Relaxed structures from a DFT study of Ga on P's site at the P core of the 30° Shockley partial in InP (F-43m)

They can include metastable forms and reference structures, such as a clean host or a free molecule. Learned potentials proposed many of the starting structures, and made any amorphous part.

The defect in the dipole's cell (GaIn288P287, charge +2), relaxed in r2SCAN:
576
Lattice="22.3452 -20.4671 0.9988 21.172 20.4671 -0.9253 0 0 16.707" pbc="T T T"
P 13.014 9.808 -0.408
In 15.444 10.635 -0.278
In 29.902 10.617 -0.329
P 15.477 13.199 -0.257
P 17.878 6.373 -0.23
P 25.132 6.367 -0.189
In 20.299 7.22 -0.191
In 27.533 7.217 -0.25
P 20.285 9.778 -0.209
P 27.505 9.764 -0.25
In 22.699 10.631 -0.201
P 22.717 13.19 -0.165
In 17.905 14.04 -0.177
In 25.126 14.05 -0.197
In 25.194 3.816 -0.129
P 17.98 16.601 -0.084
P 25.186 16.609 -0.118
In 20.411 17.467 -0.063
In 22.924 0.412 0.033
P 13.252 -0.518 0.078
In 27.997 -2.993 0.242
In 13.474 -3.098 0.298
P 30.528 -7.223 0.392
P 32.972 -3.751 0.372
In 11.185 -6.639 0.52
In 32.949 -6.343 0.484
P 8.735 -7.317 0.636
P 11.195 -4.151 0.554
In 6.418 -2.977 0.725
In 35.425 -3.022 0.806
P 6.549 -0.4 0.809
In 4.169 0.451 0.957
P 42.966 -0.44 1.095
P 35.726 -0.459 1.18
In 40.576 0.429 1.164
P 4.421 2.999 1.242
In 6.846 3.874 1.337
P 6.919 6.426 1.427
In 35.997 3.923 1.471
P 35.984 6.451 1.543
In 33.557 0.669 1.579
In 9.359 7.224 1.617
P 11.864 2.925 1.713
P 33.572 3.149 1.695
In 31.142 7.269 1.719
P 31.134 9.806 1.744
In 11.798 10.67 1.664
In 14.273 3.827 1.846
P 14.238 6.385 1.76
P 28.753 6.39 1.838
In 16.664 7.226 1.85
P 16.656 9.786 1.82
In 26.303 10.62 1.844
P 19.155 2.967 1.949
In 28.786 3.845 1.88
P 21.51 6.368 1.904
In 23.919 7.219 1.897
P 23.896 9.772 1.885
In 19.078 10.63 1.878
P 19.105 13.189 1.912
P 26.302 13.172 1.881
In 21.522 14.044 1.931
P 9.927 -0.698 1.98
P 26.408 2.964 1.967
In 21.57 3.814 1.969
P 21.592 16.603 2.019
In 24.01 17.47 1.99
P 16.849 -0.437 2.125
P 24.174 -0.442 2.118
P 31.389 -0.435 2.092
In 19.273 0.416 2.099
In 26.571 0.417 2.099
In 21.958 -16.616 2.24
In 12.167 0.42 2.223
P 19.544 -17.481 2.283
P 22.014 -14.059 2.329
In 24.431 -13.205 2.337
In 21.995 -6.39 2.337
P 21.926 -3.835 2.261
In 17.076 -2.989 2.289
In 24.337 -2.993 2.273
In 17.223 -13.181 2.385
P 17.208 -10.635 2.422
P 24.45 -10.645 2.369
In 19.617 -9.788 2.371
In 26.868 -9.796 2.416
P 19.585 -7.235 2.355
P 26.862 -7.233 2.386
In 14.743 -6.415 2.45
P 14.69 -3.855 2.406
P 29.251 -3.824 2.366
In 31.682 -2.994 2.423
In 29.285 -6.393 2.463
P 31.728 -10.669 2.561
In 12.384 -9.861 2.578
P 12.372 -7.327 2.64
P 34.167 -7.218 2.602
In 9.976 -3.174 2.57
In 7.529 -6.451 2.724
In 36.605 -6.414 2.822
P 7.552 -3.906 2.793
P 36.659 -3.842 2.906
In 7.81 0.423 2.905
In 39.11 -3.014 3.001
P 3.025 -0.435 3.065
In 0.629 0.432 3.135
P 39.31 -0.451 3.219
In 36.952 0.472 3.297
P 8.115 2.944 3.39
P 37.115 3.01 3.552
In 10.569 3.736 3.743
P 10.579 6.32 3.724
In 34.788 7.248 3.662
In 32.324 3.936 3.805
P 32.363 6.46 3.799
In 12.997 7.214 3.832
P 13.008 9.789 3.771
In 29.921 10.647 3.837
P 17.882 6.375 3.95
In 27.537 7.238 3.927
P 27.519 9.787 3.924
In 15.434 10.634 3.898
P 15.463 13.202 3.921
P 15.514 2.968 3.962
P 29.986 2.998 3.985
In 17.938 3.819 4.026
In 25.192 3.825 4.045
P 25.138 6.376 3.984
In 20.3 7.221 3.989
P 20.285 9.778 3.969
In 22.699 10.63 3.977
P 22.717 13.188 4.013
In 17.893 14.038 3.999
In 25.127 14.046 3.982
P 22.795 2.967 4.064
P 17.957 16.6 4.09
P 25.189 16.606 4.065
In 20.386 17.462 4.112
P 27.776 -0.451 4.214
P 20.54 -0.438 4.177
In 15.662 0.423 4.235
In 22.938 0.416 4.18
In 30.135 0.465 4.156
P 23.141 -17.477 4.327
In 25.561 -16.613 4.335
In 20.706 -2.988 4.339
In 18.363 -16.609 4.382
P 25.631 -14.054 4.429
In 20.812 -13.2 4.422
P 23.211 -7.236 4.433
In 18.374 -6.396 4.444
P 18.307 -3.84 4.368
P 25.568 -3.837 4.381
In 27.988 -3.002 4.43
P 13.248 -0.448 4.383
P 18.398 -14.055 4.465
In 28.049 -13.191 4.505
P 20.818 -10.643 4.458
P 28.085 -10.631 4.52
In 16.004 -9.805 4.524
In 23.232 -9.794 4.453
P 15.975 -7.255 4.518
In 25.627 -6.396 4.462
In 13.475 -3.003 4.487
P 13.611 -10.688 4.633
In 30.514 -9.798 4.631
P 30.525 -7.222 4.574
P 32.975 -3.761 4.573
In 11.13 -6.415 4.698
In 32.95 -6.355 4.67
P 11.088 -3.843 4.748
P 8.734 -7.274 4.804
In 6.433 -3.014 4.919
In 35.429 -3.01 4.997
P 6.686 -0.45 5.045
In 4.268 0.429 5.149
P 42.89 -0.442 5.259
In 40.501 0.431 5.332
P 35.702 -0.444 5.367
P 4.438 2.985 5.412
In 6.873 3.829 5.469
P 6.926 6.391 5.585
In 35.991 3.912 5.678
P 35.985 6.441 5.743
In 9.357 7.211 5.781
In 11.796 10.665 5.84
In 33.538 0.669 5.89
P 11.831 2.882 5.909
P 33.561 3.152 5.893
P 14.225 6.359 5.94
In 31.136 7.283 5.897
P 31.132 9.82 5.912
In 14.261 3.793 6.024
P 28.748 6.399 6.012
In 16.652 7.216 6.024
P 16.649 9.778 5.993
In 26.308 10.62 6.022
P 19.182 2.974 6.123
P 26.394 2.967 6.14
In 21.59 3.823 6.148
In 28.77 3.854 6.075
P 21.522 6.375 6.081
In 23.93 7.222 6.075
P 23.902 9.774 6.062
In 19.072 10.624 6.053
P 19.098 13.185 6.084
P 26.302 13.171 6.062
In 21.515 14.04 6.104
P 21.576 16.6 6.187
In 23.988 17.473 6.16
P 16.977 -0.441 6.271
P 24.136 -0.444 6.29
P 31.359 -0.448 6.277
In 19.363 0.425 6.264
In 26.524 0.417 6.274
In 21.937 -16.614 6.418
P 21.919 -3.836 6.441
P 19.522 -17.483 6.463
P 22.002 -14.058 6.506
In 24.417 -13.198 6.513
P 24.442 -10.64 6.545
P 19.582 -7.236 6.537
In 21.991 -6.392 6.516
P 14.72 -3.87 6.54
In 17.104 -2.994 6.453
In 24.327 -2.993 6.451
In 17.221 -13.184 6.571
P 17.208 -10.637 6.608
In 19.616 -9.79 6.552
In 26.861 -9.793 6.598
P 26.855 -7.232 6.565
In 14.764 -6.424 6.609
In 29.279 -6.394 6.645
P 29.241 -3.826 6.55
In 31.673 -3.003 6.622
In 12.091 0.393 6.55
P 31.727 -10.68 6.734
In 12.383 -9.852 6.711
P 12.377 -7.313 6.722
P 34.166 -7.224 6.785
In 7.532 -6.462 6.913
In 9.931 -3.127 6.936
In 36.599 -6.402 7.004
P 7.53 -3.916 7.01
P 36.648 -3.831 7.101
In 39.102 -3.009 7.185
P 2.985 -0.43 7.196
In 7.676 0.443 7.245
In 0.596 0.435 7.268
P 39.292 -0.449 7.412
In 36.916 0.453 7.541
P 8.085 2.966 7.576
P 9.927 -0.644 7.739
P 37.105 2.998 7.752
In 34.771 7.274 7.848
In 10.552 3.749 7.921
P 10.57 6.329 7.898
P 13.007 9.791 7.947
In 32.318 3.945 8.012
P 32.35 6.475 7.971
In 12.992 7.217 8.004
In 29.913 10.632 8.016
P 15.55 2.976 8.132
P 17.893 6.388 8.123
In 27.54 7.227 8.115
P 20.287 9.783 8.144
P 27.514 9.776 8.104
In 15.435 10.633 8.071
P 15.47 13.199 8.091
P 22.802 2.966 8.249
P 29.975 2.999 8.154
In 17.963 3.837 8.193
In 25.201 3.821 8.236
P 25.139 6.372 8.165
In 20.311 7.228 8.163
In 22.7 10.629 8.154
P 22.706 13.184 8.189
In 17.899 14.039 8.174
In 25.113 14.034 8.16
P 25.138 16.589 8.241
In 30.086 0.46 8.322
P 17.973 16.599 8.261
In 20.402 17.467 8.293
P 20.541 -0.433 8.387
P 27.725 -0.45 8.371
In 15.855 0.442 8.367
In 22.942 0.415 8.38
P 23.136 -17.477 8.494
In 25.558 -16.61 8.495
In 20.704 -2.985 8.522
P 13.524 -0.489 8.468
In 18.344 -16.614 8.568
P 18.397 -14.06 8.647
P 25.627 -14.053 8.595
In 20.807 -13.203 8.603
P 20.817 -10.647 8.636
In 23.229 -9.797 8.633
P 23.207 -7.239 8.61
In 18.369 -6.393 8.626
In 25.62 -6.394 8.64
P 18.302 -3.837 8.555
P 25.557 -3.838 8.557
In 13.551 -3.046 8.645
In 27.973 -2.995 8.61
In 28.053 -13.214 8.664
P 28.085 -10.648 8.689
In 15.994 -9.799 8.704
P 15.966 -7.247 8.7
P 30.524 -7.227 8.75
P 13.588 -10.65 8.802
In 30.511 -9.802 8.801
In 11.184 -6.584 8.847
In 32.948 -6.347 8.849
P 32.981 -3.76 8.755
P 11.236 -4.069 8.862
P 8.743 -7.295 8.982
In 6.356 -3.011 9.104
In 35.426 -2.937 9.189
P 6.395 -0.446 9.241
In 4.063 0.469 9.343
P 42.947 -0.439 9.443
In 40.553 0.424 9.495
P 35.598 -0.391 9.572
P 4.406 3.006 9.59
In 6.854 3.84 9.649
P 6.916 6.398 9.767
In 35.93 3.887 9.866
P 35.978 6.428 9.911
P 9.976 -0.65 9.984
P 11.886 2.933 10.048
In 9.349 7.222 9.952
In 11.795 10.669 10.016
P 33.523 3.121 10.052
P 14.244 6.389 10.109
In 31.136 7.292 10.076
P 31.133 9.828 10.092
In 14.297 3.833 10.182
P 28.756 6.385 10.196
In 16.669 7.232 10.198
P 16.658 9.791 10.168
P 23.907 9.78 10.239
In 19.08 10.634 10.231
In 26.314 10.63 10.201
P 26.314 13.183 10.234
P 19.178 2.976 10.304
P 26.414 2.966 10.329
In 21.589 3.824 10.329
In 28.804 3.833 10.277
P 21.523 6.377 10.259
In 23.932 7.225 10.255
P 19.104 13.193 10.264
In 21.522 14.046 10.287
P 31.255 -0.46 10.382
In 12.238 0.42 10.446
P 21.588 16.605 10.376
In 24.005 17.473 10.361
P 16.956 -0.432 10.512
P 24.153 -0.443 10.483
In 19.353 0.428 10.481
In 26.544 0.416 10.466
P 19.529 -17.487 10.636
In 21.94 -16.618 10.593
P 21.92 -3.838 10.62
In 17.109 -2.986 10.646
In 24.328 -2.994 10.633
P 22.005 -14.062 10.683
In 17.21 -13.191 10.748
In 24.42 -13.207 10.69
P 24.441 -10.648 10.722
In 19.614 -9.794 10.728
P 19.582 -7.24 10.713
P 26.848 -7.239 10.737
In 21.991 -6.393 10.694
P 29.223 -3.842 10.722
In 33.501 0.656 10.68
P 17.206 -10.642 10.78
In 26.857 -9.797 10.764
In 14.76 -6.414 10.799
In 29.27 -6.402 10.817
P 14.722 -3.857 10.754
In 9.975 -3.121 10.843
In 31.639 -2.968 10.769
P 31.724 -10.672 10.908
In 12.384 -9.842 10.918
P 12.376 -7.303 10.956
P 34.168 -7.22 10.96
In 7.544 -6.437 11.081
P 7.568 -3.884 11.144
In 36.604 -6.406 11.17
In 7.828 0.422 11.169
P 36.669 -3.842 11.253
In 39.12 -3.014 11.357
P 2.996 -0.434 11.46
In 0.605 0.435 11.501
P 39.368 -0.463 11.569
In 36.984 0.377 11.65
P 8.126 2.94 11.719
P 37.106 2.952 11.907
In 10.566 3.773 12.044
In 34.779 7.264 12.014
P 10.577 6.346 12.062
P 13.01 9.797 12.123
In 32.376 3.985 12.173
P 32.35 6.507 12.156
In 12.999 7.225 12.174
In 15.439 10.635 12.247
In 29.922 10.65 12.194
P 15.517 2.975 12.311
P 30.037 2.965 12.34
P 17.886 6.379 12.3
P 25.144 6.375 12.343
In 20.306 7.227 12.34
In 27.546 7.235 12.286
P 20.292 9.785 12.321
P 27.522 9.786 12.281
In 22.707 10.639 12.33
P 15.469 13.199 12.266
In 25.145 14.062 12.339
P 22.803 2.968 12.428
In 17.946 3.822 12.373
In 25.203 3.822 12.41
P 22.732 13.2 12.365
In 17.897 14.037 12.355
P 17.966 16.596 12.447
P 25.233 16.626 12.419
In 30.119 0.392 12.516
In 20.392 17.462 12.472
P 13.242 -0.457 12.643
P 27.735 -0.454 12.579
P 20.558 -0.437 12.576
In 15.678 0.429 12.553
In 22.955 0.418 12.567
P 23.135 -17.474 12.675
In 18.328 -16.625 12.735
In 25.555 -16.609 12.685
P 18.311 -3.842 12.737
P 25.556 -3.845 12.738
In 20.711 -2.989 12.704
P 18.396 -14.067 12.82
P 25.629 -14.05 12.78
In 20.805 -13.207 12.778
In 28.045 -13.182 12.835
P 20.815 -10.649 12.814
In 23.228 -9.799 12.809
P 23.205 -7.242 12.789
In 18.376 -6.396 12.804
In 25.621 -6.401 12.818
In 13.475 -3.024 12.819
In 27.971 -2.999 12.784
P 28.086 -10.624 12.861
In 16.005 -9.8 12.879
P 15.976 -7.251 12.876
P 30.532 -7.217 12.921
P 32.991 -3.731 12.905
P 13.609 -10.669 12.976
In 30.516 -9.791 12.978
In 11.13 -6.413 13.017
In 32.952 -6.32 13.015
P 11.088 -3.847 13.02
P 8.738 -7.272 13.157
In 6.49 -2.984 13.299
In 35.464 -2.985 13.349
P 6.807 -0.413 13.395
In 4.342 0.428 13.495
In 33.6 0.649 13.492
P 42.909 -0.446 13.634
In 40.529 0.429 13.689
P 35.847 -0.477 13.785
P 4.45 2.991 13.755
In 6.865 3.878 13.774
P 6.926 6.43 13.918
In 35.966 3.901 14.006
P 35.99 6.439 14.085
In 9.363 7.227 14.13
P 11.819 2.999 14.234
P 33.581 3.096 14.225
In 11.798 10.677 14.19
P 14.231 6.389 14.29
In 31.134 7.293 14.258
P 16.656 9.787 14.346
P 31.129 9.827 14.274
In 14.285 3.833 14.37
In 28.807 3.831 14.401
P 21.516 6.372 14.435
P 28.755 6.384 14.368
In 16.663 7.227 14.375
In 23.926 7.221 14.427
P 23.902 9.776 14.415
In 19.08 10.63 14.407
In 26.309 10.625 14.376
P 19.108 13.19 14.44
P 26.315 13.176 14.417
P 19.167 2.97 14.48
P 26.417 2.966 14.503
In 21.58 3.818 14.503
In 21.526 14.047 14.458
P 21.599 16.606 14.542
In 24.017 17.48 14.513
P 16.911 -0.446 14.636
P 31.492 -0.378 14.596
In 19.319 0.421 14.633
P 24.155 -0.444 14.675
In 26.547 0.416 14.655
In 12.107 0.526 14.7
P 19.528 -17.482 14.808
In 21.941 -16.613 14.771
P 21.922 -3.838 14.805
In 17.083 -3 14.809
In 24.332 -2.995 14.812
P 22.008 -14.057 14.859
In 17.22 -13.184 14.919
In 24.423 -13.197 14.868
P 24.448 -10.639 14.899
In 19.616 -9.79 14.908
In 26.867 -9.791 14.947
P 19.582 -7.236 14.896
P 26.864 -7.229 14.915
In 21.992 -6.393 14.875
P 14.693 -3.864 14.899
P 29.259 -3.817 14.889
In 31.676 -2.917 14.925
P 17.208 -10.635 14.963
In 14.75 -6.421 14.961
In 29.287 -6.383 14.989
P 31.73 -10.667 15.085
In 12.379 -9.841 15.056
P 12.361 -7.302 15.064
P 34.168 -7.213 15.129
In 7.548 -6.447 15.272
In 10.05 -3.105 15.253
In 36.609 -6.421 15.354
P 7.612 -3.906 15.362
P 36.673 -3.859 15.442
In 39.117 -3.01 15.542
P 3.032 -0.423 15.539
In 7.889 0.642 15.539
In 0.633 0.438 15.629
P 39.368 -0.458 15.786
In 37.01 0.457 15.846
P 8.074 3.138 15.923
P 37.13 3.001 16.079
In 34.774 7.285 16.176
Ga 10.047 -0.728 16.307
In 10.556 3.799 16.295
In 32.357 3.931 16.288
P 10.584 6.369 16.255
P 32.363 6.463 16.325
In 13.004 7.239 16.364
P 15.504 2.962 16.487
P 30.01 3 16.51
In 17.933 3.816 16.549
In 30.184 0.458 16.626
P 22.793 2.962 16.602
P 20.517 -0.437 16.744
P 27.808 -0.441 16.741
In 15.682 0.412 16.689
P 23.152 -17.473 16.845
In 18.364 -16.61 16.914
In 25.578 -16.613 16.85
P 25.637 -14.055 16.949
P 18.286 -3.835 16.911
P 25.578 -3.834 16.912
In 20.692 -2.989 16.876
P 18.406 -14.056 16.996
In 20.816 -13.2 16.956
In 28.06 -13.208 17.019
P 20.824 -10.644 16.99
P 28.09 -10.642 17.042
In 23.237 -9.794 16.987
P 23.218 -7.237 16.965
In 18.36 -6.391 16.98
In 25.633 -6.393 16.992
In 15.989 -9.793 17.054
P 15.954 -7.24 17.056
P 13.582 -10.639 17.153
In 30.516 -9.799 17.157
